crystal	system	method	remark	result
diamond cubic elemental silicon	Pt_Si defect, charge -1, spin 1/2, about C1 symmetry, nucleus: Pt with 4 Si at 2.31 to 2.34 Å, part of the defect and with the most spin	HSE06	not the lowest state that a search found; the ground state is unsure	net spin on the atom (in its Voronoi cell) 0.237 electrons; net s spin on the atom (in its PAW sphere) -0.001 electrons; net p spin on the atom (in its PAW sphere) 0.026 electrons; net d spin on the atom (in its PAW sphere) 0.080 electrons
4H-carborundum	Fe_Si defect, 4H polytype, charge 0, spin 2, on the hexagonal site of Si, about Cs symmetry, nucleus: Si with 4 C at 1.86 to 1.89 Å, 3.09 Å from the atom with the most spin, the lower in isotropic coupling's size of 2 such	DD-PBE0 on HSE06 geometries	-	net spin on the atom (in its Voronoi cell) 0.023 electrons